Calculated properties

1. Th$_{2}$HfSi$_{2}$ (P4/mbm, tetragonal): DFT (r2SCAN) volume 23.4 Å³ per atom
2. Nb$_{2}$PN (P6$_{3}$/mmc, hexagonal): DFT (r2SCAN) formation energy -0.99 eV per atom